Calculated properties

[r2SCAN] amorphous oxide with a metal composition of In:Ga:Zn = 3:2:1, O atom (bonded to 2 In and 1 Ga; 2.79 Å from the defect) at an O vacancy holding one H (charge -1; as H on metal; the missing O was bonded to 2 In and 1 Ga; nearest metals Ga at 1.9 Å, In at 2.3 Å, In at 2.3 Å, In at 3.3 Å and In at 3.5 Å) (remark: such values missed their lab check; a learned potential made the glass; it may ionize in a larger cell; metals trap two of the electrons, and in HSE06 such forms are almost never as stable as charge +1): quadrupole coupling C_Q of ¹⁷O = 4.69 MHz, field-gradient asymmetry η = 0.21
[r2SCAN] amorphous indium-zinc oxide (1:3 In:Zn), O atom (bonded to 1 In and 3 Zn; to 1 In and 2 Zn without the defect; 2.85 Å from the defect) at an O vacancy (charge +2; the missing O was bonded to 4 Zn; nearest metals Zn at 2.2 Å, Zn at 2.4 Å, Zn at 2.5 Å, Zn at 2.8 Å and Zn at 3.5 Å) (remark: such values missed their lab check; a learned potential made the glass): quadrupole coupling C_Q of ¹⁷O = 4.54 MHz, field-gradient asymmetry η = 0.10
[HSE06 on r²SCAN geometries] amorphous oxide with a metal composition of In:Ga:Zn = 1:4:1, O atom (bonded to 1 In and 2 Ga; 3.27 Å from the defect) at an O vacancy (charge +2; the missing O was bonded to 3 Ga; nearest metals Ga at 2.4 Å, Ga at 2.7 Å, Ga at 2.9 Å, Ga at 3.3 Å and Ga at 3.5 Å) (remark: such values missed their lab check; a learned potential made the glass): quadrupole coupling C_Q of ¹⁷O = 5.55 MHz
[r2SCAN] amorphous indium-gallium oxide (1:2 In:Ga), O atom (bonded to 3 Ga; 2.62 Å from the defect) at interstitial H (charge -1; as a hydroxyl; nearest metals Ga at 2.4 Å, Ga at 2.6 Å, In at 2.6 Å, Ga at 2.7 Å and In at 3.0 Å) (remark: such values missed their lab check; a learned potential made the glass; metals trap two of the electrons, and in HSE06 such forms are almost never as stable as charge +1): quadrupole coupling C_Q of ¹⁷O = 6.42 MHz, field-gradient asymmetry η = 0.37
[LAK on r²SCAN geometries] amorphous Ga-Zn oxide (Ga:Zn = 2:1), O atom (bonded to 3 Ga; 2.62 Å from the defect) at an O vacancy holding one H (charge -1; as H on metal; the missing O was bonded to 3 Ga; nearest metals Ga at 1.2 Å, Ga at 1.8 Å, Ga at 2.8 Å, Ga at 2.9 Å and Zn at 3.5 Å) (remark: such values missed their lab check; a learned potential made the glass; metals trap two of the electrons): quadrupole coupling C_Q of ¹⁷O = 4.85 MHz
[r2SCAN] amorphous InGaZnO4, O atom (bonded to 2 In and 1 Zn; 2.73 Å from the defect) at an O vacancy holding one H (charge -1; as H on metal; the missing O was bonded to 1 Ga and 3 Zn; nearest metals Zn at 1.6 Å, Zn at 1.8 Å, Ga at 1.9 Å, Zn at 2.0 Å and In at 3.4 Å) (remark: such values missed their lab check; a learned potential made the glass; metals trap two of the electrons, and in HSE06 such forms are almost never as stable as charge +1): quadrupole coupling C_Q of ¹⁷O = 5.10 MHz, field-gradient asymmetry η = 0.50
[LAK on r²SCAN geometries] amorphous gallium-zinc oxide (1:5 Ga:Zn), O atom (bonded to 1 Ga and 3 Zn; 3.04 Å from the defect) at an O vacancy with one H 2.1 Å away (charge -1; as H on metal; the missing O was bonded to 1 Ga and 2 Zn; the metals nearest to the vacant site are Ga at 1.4 Å, Zn at 1.7 Å, Zn at 1.7 Å, Zn at 2.9 Å and Ga at 3.2 Å) (remark: such values missed their lab check; a learned potential made the glass; metals trap two of the electrons, and in HSE06 such forms are almost never as stable as charge +1; the sign means little, as η is near 1): quadrupole coupling C_Q of ¹⁷O = 1.29 MHz
[LAK on r²SCAN geometries] amorphous oxide with a metal composition of In:Ga:Zn = 5:1:3, O atom (bonded to 3 In; 3.56 Å from the defect) at interstitial H (charge -1; as a hydroxyl; nearest metals Zn at 2.3 Å, Zn at 2.4 Å, In at 2.5 Å, Zn at 2.7 Å and Ga at 2.8 Å) (remark: such values missed their lab check; a learned potential made the glass; the structure isn't a minimum in HSE06; it may ionize in a larger cell; metals trap two of the electrons, and in HSE06 such forms are almost never as stable as charge +1; includes a lasting rearrangement of the glass): quadrupole coupling C_Q of ¹⁷O = 4.20 MHz
[LAK on r²SCAN geometries] amorphous oxide with a metal composition of In:Ga:Zn = 2:3:1, O atom (bonded to 2 In, 1 Ga and 1 Zn at 1.96 to 2.24 Å), quenched structure 4, no defects (remark: such values missed their lab check; a learned potential made the glass): quadrupole coupling C_Q of ¹⁷O = 2.88 MHz
[r2SCAN] amorphous In-Ga-Zn oxide (In:Ga:Zn = 2:1:3), O atom (bonded to 2 In and 2 Zn; 2.66 Å from the defect) at an O vacancy holding one H (charge -1; as H on metal; the missing O was bonded to 2 In and 2 Zn; nearest metals Zn at 1.8 Å, Zn at 1.9 Å, In at 2.4 Å, In at 3.1 Å and Zn at 3.5 Å) (remark: such values missed their lab check; a learned potential made the glass; the structure isn't a minimum in HSE06; it may ionize in a larger cell; metals trap two of the electrons, and in HSE06 such forms are almost never as stable as charge +1): quadrupole coupling C_Q of ¹⁷O = -1.64 MHz, field-gradient asymmetry η = 0.57
[LAK on r²SCAN geometries] amorphous Ga2O3, O atom (bonded to 3 Ga; 2.97 Å from the defect) at an O vacancy (charge 0; the missing O was bonded to 3 Ga; nearest metals Ga at 1.6 Å, Ga at 1.6 Å, Ga at 2.7 Å, Ga at 3.1 Å and Ga at 3.6 Å) (remark: such values missed their lab check; a learned potential made the glass): quadrupole coupling C_Q of ¹⁷O = 4.74 MHz
[r2SCAN] amorphous In2O3, O atom (bonded to 3 In; 3.32 Å from the defect) at an O vacancy with one H 3.3 Å away (charge -1; as H on metal; the missing O was bonded to 3 In; the metals nearest to the vacant site are In at 1.4 Å, In at 1.9 Å, In at 2.3 Å, In at 3.1 Å and In at 3.8 Å) (remark: such values missed their lab check; a learned potential made the glass; metals trap two of the electrons, and in HSE06 such forms are almost never as stable as charge +1): quadrupole coupling C_Q of ¹⁷O = 4.24 MHz, field-gradient asymmetry η = 0.72
[r2SCAN] amorphous indium-zinc oxide (1:2 In:Zn), O atom (bonded to 1 In and 3 Zn; 4.00 Å from the defect) at interstitial H (charge -1; as a hydroxyl; nearest metals In at 2.4 Å, Zn at 2.5 Å, Zn at 2.5 Å, In at 2.6 Å and Zn at 3.4 Å) (remark: such values missed their lab check; a learned potential made the glass; it may ionize in a larger cell; metals trap two of the electrons, and in HSE06 such forms are almost never as stable as charge +1): quadrupole coupling C_Q of ¹⁷O = 2.61 MHz, field-gradient asymmetry η = 0.88
[LAK on r²SCAN geometries] amorphous indium-gallium oxide (2:1 In:Ga), O atom (bonded to 3 In and 1 Ga; 3.63 Å from the defect) at interstitial H (charge -1; as a hydroxyl; nearest metals Ga at 2.4 Å, In at 2.7 Å, In at 2.8 Å, Ga at 2.8 Å and In at 3.0 Å) (remark: such values missed their lab check; a learned potential made the glass; it may ionize in a larger cell; metals trap two of the electrons, and in HSE06 such forms are almost never as stable as charge +1): quadrupole coupling C_Q of ¹⁷O = 3.12 MHz
[r²SCAN with semicore states] amorphous oxide with a metal composition of In:Ga:Zn = 1:3:6, O atom (bonded to 1 In, 1 Ga and 1 Zn at 1.82 to 2.12 Å) (the lower in coupling of 2 such), quenched structure 8, no defects (remark: such values missed their lab check; a learned potential made the glass): quadrupole coupling C_Q of ¹⁷O = -4.39 MHz
[LAK on r²SCAN geometries] amorphous In-Ga-Zn oxide (In:Ga:Zn = 10:1:1), O atom (bonded to 4 In; 2.82 Å from the defect) at an O vacancy holding one H (charge -1; as H on metal; the missing O was bonded to 4 In; nearest metals In at 2.0 Å, In at 2.5 Å, In at 2.5 Å, Ga at 2.7 Å and In at 3.2 Å) (remark: such values missed their lab check; a learned potential made the glass; it may ionize in a larger cell; metals trap two of the electrons, and in HSE06 such forms are almost never as stable as charge +1; includes a lasting rearrangement of the glass; the sign means little, as η is near 1): quadrupole coupling C_Q of ¹⁷O = 2.67 MHz
[LAK on r²SCAN geometries] amorphous oxide with a metal composition of In:Ga:Zn = 2:1:1, O atom (bonded to 4 In; 2.86 Å from the defect) at an O vacancy holding two H (charge 0; as two H on metals; the missing O was bonded to 1 In, 2 Ga and 1 Zn; nearest metals Ga at 1.7 Å, Zn at 1.8 Å, In at 2.2 Å, Ga at 3.1 Å and In at 3.7 Å) (remark: such values missed their lab check; a learned potential made the glass): quadrupole coupling C_Q of ¹⁷O = -3.12 MHz
[r2SCAN] amorphous oxide with a metal composition of In:Ga:Zn = 4:2:3, O atom (bonded to 3 In and 1 Zn; 2.67 Å from the defect) at an O vacancy with one H 3.4 Å away (charge -1; as H on metal; the missing O was bonded to 1 In, 1 Ga and 2 Zn; the metals nearest to the vacant site are In at 1.4 Å, In at 2.1 Å, In at 2.1 Å, Zn at 3.0 Å and Ga at 3.4 Å) (remark: such values missed their lab check; a learned potential made the glass; metals trap two of the electrons, and in HSE06 such forms are almost never as stable as charge +1): quadrupole coupling C_Q of ¹⁷O = 3.04 MHz, field-gradient asymmetry η = 0.18
[LAK on r²SCAN geometries] amorphous oxide with a metal composition of In:Ga:Zn = 3:1:1, O atom (bonded to 4 In; 2.64 Å from the defect) at an O vacancy (charge +2; the missing O was bonded to 3 In and 1 Zn; nearest metals In at 2.5 Å, In at 2.6 Å, Zn at 2.7 Å, In at 2.9 Å and In at 3.4 Å) (remark: such values missed their lab check; a learned potential made the glass): quadrupole coupling C_Q of ¹⁷O = -1.09 MHz
[r2SCAN] amorphous oxide with a metal composition of In:Ga:Zn = 5:1:6, O atom (bonded to 2 In and 2 Zn; 3.63 Å from the defect) at an O vacancy holding one H (charge -1; as H on metal; the missing O was bonded to 2 In and 1 Ga; nearest metals Ga at 1.6 Å, In at 1.7 Å, In at 2.4 Å, Zn at 3.3 Å and Zn at 3.7 Å) (remark: such values missed their lab check; a learned potential made the glass; it may ionize in a larger cell; metals trap two of the electrons, and in HSE06 such forms are almost never as stable as charge +1): quadrupole coupling C_Q of ¹⁷O = 4.34 MHz, field-gradient asymmetry η = 0.47
[LAK on r²SCAN geometries] amorphous indium-gallium oxide (1:5 In:Ga), O atom (bonded to 1 In and 2 Ga; 2.87 Å from the defect) at an O vacancy (charge +2; the missing O was bonded to 3 Ga; nearest metals Ga at 2.1 Å, Ga at 2.3 Å, Ga at 2.7 Å, Ga at 2.7 Å and Ga at 3.8 Å) (remark: such values missed their lab check; a learned potential made the glass; the sign means little, as η is near 1): quadrupole coupling C_Q of ¹⁷O = -5.10 MHz
[LAK on r²SCAN geometries] amorphous In-Ga-Zn oxide (In:Ga:Zn = 1:2:1), O atom (bonded to 2 In, 1 Ga and 1 Zn at 1.95 to 2.24 Å), defect-free, quenched sample 7 (remark: such values missed their lab check; a learned potential made the glass): quadrupole coupling C_Q of ¹⁷O = -1.03 MHz
[LAK on r²SCAN geometries] amorphous gallium-zinc oxide (1:2 Ga:Zn), O atom (bonded to 2 Ga and 1 Zn; 2.68 Å from the defect) at an O vacancy holding one H (charge -1; as H on metal; the missing O was bonded to 1 Ga and 3 Zn; nearest metals Ga at 1.7 Å, Zn at 1.9 Å, Zn at 2.1 Å, Zn at 2.3 Å and Ga at 3.5 Å) (remark: such values missed their lab check; a learned potential made the glass; metals trap two of the electrons, and in HSE06 such forms are almost never as stable as charge +1): quadrupole coupling C_Q of ¹⁷O = 5.05 MHz
[HSE06 on r²SCAN geometries] amorphous indium-zinc oxide (1:5 In:Zn), O atom (bonded to 4 Zn; 2.67 Å from the defect) at interstitial H (charge -1; as H on metal; nearest metals Zn at 1.7 Å, Zn at 1.7 Å, Zn at 1.9 Å, Zn at 3.1 Å and Zn at 3.2 Å) (remark: such values missed their lab check; a learned potential made the glass; usually not the lowest form at this charge): quadrupole coupling C_Q of ¹⁷O = -2.24 MHz
[LAK on r²SCAN geometries] amorphous In-Ga-Zn oxide (In:Ga:Zn = 1:1:4), O atom (bonded to 1 In and 3 Zn; 2.81 Å from the defect) at interstitial H (charge +1; as a hydroxyl; nearest metals Zn at 2.4 Å, Zn at 2.4 Å, Zn at 2.4 Å, Zn at 2.6 Å and In at 2.7 Å) (remark: such values missed their lab check; a learned potential made the glass; includes a lasting rearrangement of the glass): quadrupole coupling C_Q of ¹⁷O = 3.08 MHz
[r²SCAN with semicore states] amorphous oxide with a metal composition of In:Ga:Zn = 2:1:2, O atom (bonded to 1 In, 1 Ga and 2 Zn at 1.90 to 2.42 Å), quenched structure 7, no defects (remark: such values missed their lab check; a learned potential made the glass): quadrupole coupling C_Q of ¹⁷O = -1.78 MHz
[HSE06 on r²SCAN geometries] amorphous indium-zinc oxide (2:1 In:Zn), O atom (bonded to 4 In; to 3 In without the defect; 3.58 Å from the defect) at an O vacancy (charge +2; the missing O was bonded to 2 In and 1 Zn; nearest metals In at 2.1 Å, Zn at 2.4 Å, In at 3.0 Å, Zn at 3.0 Å and In at 3.2 Å) (remark: such values missed their lab check; a learned potential made the glass; includes a lasting rearrangement of the glass): quadrupole coupling C_Q of ¹⁷O = -2.30 MHz
[r2SCAN] amorphous Ga-Zn oxide (Ga:Zn = 5:1), O atom (bonded to 2 Ga and 1 Zn; 2.70 Å from the defect) at an O vacancy with one H 2.9 Å away (charge -1; as H on metal; the missing O was bonded to 3 Ga; the metals nearest to the vacant site are Ga at 1.5 Å, Ga at 1.6 Å, Ga at 2.1 Å, Ga at 3.1 Å and Ga at 3.5 Å) (remark: such values missed their lab check; a learned potential made the glass; metals trap two of the electrons): quadrupole coupling C_Q of ¹⁷O = 5.50 MHz, field-gradient asymmetry η = 0.66
[LAK on r²SCAN geometries] amorphous Ga-Zn oxide (Ga:Zn = 1:1), O atom (bonded to 1 Ga and 2 Zn; 3.11 Å from the defect) at an O vacancy (charge +2; the missing O was bonded to 2 Ga and 1 Zn; nearest metals Ga at 1.7 Å, Ga at 2.0 Å, Zn at 2.3 Å, Ga at 2.6 Å and Ga at 2.7 Å) (remark: such values missed their lab check; a learned potential made the glass): quadrupole coupling C_Q of ¹⁷O = 4.44 MHz
[LAK on r²SCAN geometries] amorphous oxide with a metal composition of In:Ga:Zn = 1:1:2, O atom (bonded to 1 In, 1 Ga and 1 Zn; 3.05 Å from the defect) at an O vacancy holding one H (charge +1; as H on metal; the missing O was bonded to 1 Ga and 3 Zn; nearest metals Zn at 1.8 Å, Zn at 1.8 Å, Zn at 2.2 Å, Ga at 2.7 Å and Zn at 3.3 Å) (remark: such values missed their lab check; a learned potential made the glass): quadrupole coupling C_Q of ¹⁷O = 3.68 MHz
[r²SCAN with semicore states] amorphous oxide with a metal composition of In:Ga:Zn = 1:3:2, O atom (bonded to 1 In and 2 Ga at 1.82 to 2.15 Å), quenched structure 6, no defects (remark: such values missed their lab check; a learned potential made the glass): quadrupole coupling C_Q of ¹⁷O = 4.24 MHz
[LAK on r²SCAN geometries] amorphous oxide with a metal composition of In:Ga:Zn = 3:1:2, O atom (bonded to 4 In; 3.38 Å from the defect) at an O vacancy with one H 2.0 Å away (charge -1; as H on metal; the missing O was bonded to 3 In; the metals nearest to the vacant site are In at 1.7 Å, In at 1.7 Å, In at 2.2 Å, Ga at 3.6 Å and Ga at 3.6 Å) (remark: such values missed their lab check; a learned potential made the glass; metals trap two of the electrons, and in HSE06 such forms are almost never as stable as charge +1): quadrupole coupling C_Q of ¹⁷O = 3.10 MHz